Simulation summary

r²SCAN+rVV10 predicts that hexagonal lanthanum (0001) on fcc gold (111) has a work of separation W_sep of 3.07 J m⁻², a minimum atom–atom distance between film and substrate of 2.94 Å and a ΔΦ (La relative to Au) of -1.89 eV. r²SCAN+rVV10 gives cubic zirconia (110) on pyrochlore calcium pyrotantalate (110) a work of separation W_sep of 1.71 J m⁻², a minimum atom–atom distance between film and substrate of 1.87 Å and an interfacial dipole of -0.147 eV. r²SCAN+rVV10 predicts that tetragonal titanium trialuminide (112) on cubic YbHg (110) has a work of separation W_sep of 2.11 J m⁻², a minimum atom–atom distance between film and substrate of 2.74 Å and a ΔΦ (TiAl3 relative to YbHg) of 0.746 eV. r²SCAN+rVV10 gives P-4m2 AlGaAs2(001) [zincblende (100)] on F-43m ZnTe(110) a work of separation W_sep of 0.262 J m⁻², a minimum atom–atom distance between film and substrate of 2.45 Å and an interfacial dipole of 8.05e-05 eV. r²SCAN+rVV10 gives cubic lanthanum monoselenide (100) on monoclinic HgCdO2 (11-1) (remark: this method failed a lab check: work of separation) a work of separation W_sep of 2.64 J m⁻². r²SCAN+rVV10 predicts that tetragonal titanium aluminide (101) on tetragonal cadmium diarsenide (110) (remark: this method failed a lab check: work of separation) has a work of separation W_sep of 1.96 J m⁻². r²SCAN+rVV10 gives titanium disilicide (010) (Cmcm) on hexagonal Ti2AlC (0001) a work of separation W_sep of 4.68 J m⁻², a minimum atom–atom distance between film and substrate of 2.52 Å and a ΔΦ (TiSi2 relative to Ti2AlC) of 0.464 eV. r²SCAN+rVV10 predicts that cubic barium oxide (100) on trigonal CaCd2Sb2 (0001) has a work of separation W_sep of 0.851 J m⁻², a minimum atom–atom distance between film and substrate of 2.30 Å and an interfacial dipole of -2.30 eV. r²SCAN+rVV10 gives tetragonal Ba2HfS4 (110) on tetragonal germanium dioxide (110) a work of separation W_sep of 1.22 J m⁻², a minimum atom–atom distance between film and substrate of 2.10 Å and an interfacial dipole of -1.35 eV. r²SCAN+rVV10 gives cubic LaPd3 (110) on monoclinic Co2Al9 (001) a work of separation W_sep of 3.68 J m⁻², a minimum atom–atom distance between film and substrate of 2.42 Å and a ΔΦ (LaPd3 relative to Co2Al9) of -0.253 eV. r²SCAN+rVV10 gives CsCl-type NdZn (100) on fcc copper (100), coincidence cell 3 a work of separation W_sep of 3.27 J m⁻², a minimum atom–atom distance between film and substrate of 2.44 Å and a ΔΦ (NdZn relative to Cu) of -0.477 eV. r²SCAN+rVV10 gives Fm-3m Pt(100) on P4/mbm Mo3B2(100) a work of separation W_sep of 5.43 J m⁻², a minimum atom–atom distance between film and substrate of 2.15 Å and a ΔΦ (Pt relative to Mo3B2) of 1.27 eV. r²SCAN+rVV10 predicts that fcc gold (111) on orthorhombic silver selenate (001) (remark: this method failed a lab check: work of separation) has a work of separation W_sep of 1.05 J m⁻². r²SCAN+rVV10 gives emplectite BiCuS2 (001) on tetragonal SmSF (001) a work of separation W_sep of 0.407 J m⁻², a minimum atom–atom distance between film and substrate of 2.31 Å and an interfacial dipole of 0.221 eV. r²SCAN+rVV10 predicts that tetragonal lanthanum copper oxyselenide (102) on cubic germanium telluride (110) has a work of separation W_sep of 0.601 J m⁻², a minimum atom–atom distance between film and substrate of 2.53 Å and an interfacial dipole of -0.813 eV. r²SCAN+rVV10 predicts that titanium dioxide (100) (P42/mnm) on orthorhombic Sr2Sn (001) has a work of separation W_sep of 1.30 J m⁻², a minimum atom–atom distance between film and substrate of 2.34 Å and an interfacial dipole of 2.79 eV. r²SCAN+rVV10 gives cubic sodium fluoride (100) on cubic calcium telluride (100) a work of separation W_sep of 0.517 J m⁻², a minimum atom–atom distance between film and substrate of 2.38 Å and an interfacial dipole of -1.97 eV. r²SCAN+rVV10 predicts that cubic barium fluoride (110) on tetragonal copper gallium sulfide (110) has a work of separation W_sep of 0.474 J m⁻², a minimum atom–atom distance between film and substrate of 1.82 Å and an interfacial dipole of -1.85 eV. r²SCAN+rVV10 predicts that C15 ZrW2 (110) on bcc tungsten (110) has a work of separation W_sep of 5.39 J m⁻², a minimum atom–atom distance between film and substrate of 2.66 Å and a ΔΦ (ZrW2 relative to W) of -1.01 eV. r²SCAN+rVV10 predicts that hexagonal lanthanum (0001) on hexagonal Al5C3N (0001) (remark: this method failed a lab check: work of separation) has a work of separation W_sep of 1.22 J m⁻². r²SCAN+rVV10 gives tetragonal lanthanum copper oxysulfide (001) on tetragonal BaZrN2 (001) a work of separation W_sep of 2.18 J m⁻², a minimum atom–atom distance between film and substrate of 1.92 Å and an interfacial dipole of 2.57 eV. r²SCAN+rVV10 gives Pm-3m ScRh3(100) on Fm-3m Au(100) a work of separation W_sep of 3.67 J m⁻², a minimum atom–atom distance between film and substrate of 2.73 Å and a ΔΦ (ScRh3 relative to Au) of -0.669 eV. r²SCAN+rVV10 gives trigonal zirconium ditelluride (0001) on bcc tungsten (110) a work of separation W_sep of 1.48 J m⁻², a minimum atom–atom distance between film and substrate of 2.72 Å and a ΔΦ (ZrTe2 relative to W) of 0.0485 eV. r²SCAN+rVV10 gives cubic scandium trialuminide (111) on trigonal hafnium diselenide (0001) (remark: this method failed a lab check: work of separation) a work of separation W_sep of 0.539 J m⁻².